First-principles data

When WMoGe [R3m] is calculated with DFT (r2SCAN), the lowest optical phonon at the zone centre (negative if imaginary) is 93.31 cm⁻¹, the resistivity from phonons at 300 K (in the basal plane) is 56.58 μΩ cm, the resistivity from phonons at 300 K (along c) is 86.79 μΩ cm, the electron-phonon coupling constant λ is 0.950 and the electrons' mean free path at 300 K is 2.571 nm. We ran EAM (force field) on B2 MgPd and found that its elastic constant C11 is 93.05 GPa, its elastic constant C12 is 102.1 GPa and its elastic constant C44 is 72.27 GPa. We ran PBE+D3(BJ) on gray antimony (Sb) (pressure: 0.5 GPa) (remark: doubtful) and found that its density of states within about 0.2 eV of the Fermi level is 0.084 states/eV per atom. When hexagonal La2O2S [P-3m1] (at 4 GPa) is calculated with DFT (PBEsol), the lowest optical phonon at the zone centre (negative if imaginary) is 110.9 cm⁻¹, the mean lattice thermal conductivity at 300 K is 16.03 W/(m K), the lattice thermal conductivity across the c axis at 300 K is 17.43 W/(m K), the lattice thermal conductivity along the c axis at 300 K is 13.24 W/(m K) and the mean lattice thermal conductivity at 300 K with a single isotope of each element is 16.05 W/(m K). Experimentally, La2O2S (hexagonal, P-3m1) at ambient pressure has a thermal conductivity of 0.05 W/(cm K), or 5 W/(m K) (single crystal). We ran DFT-LDA on AgMo3 [P4/mmm] and found that its density of states within about 0.2 eV of the Fermi level is 0.928 states/eV per atom and its mean Fermi velocity is 3.480 10⁵ m/s. When Y2C [R-3m] (+3% strain applied along the [0001] axis) is calculated with DFT (r2SCAN), the density of states within about 0.2 eV of the Fermi level is 0.789 states/eV per atom, the mean Fermi velocity is 2.407 10⁵ m/s, the Drude plasma energy (mean over directions) is 2.472 eV, the Drude plasma energy (in the basal plane) is 2.853 eV, the Drude plasma energy (along c) is 1.432 eV and the resistivity times mean free path, ρλ (mean over directions) is 20.01 10⁻¹⁶ Ω m². When ZnCdTe2 [P-4m2] is calculated with PET-OMAD-S (machine-learned potential) (remark: without LO-TO splitting), the top optical phonon is 174 cm⁻¹. When CsCl-type ScRu ((001)-plane biaxial strain: +0.5%) is calculated with DFT (r2SCAN), the calculated band gap is 0.00 eV.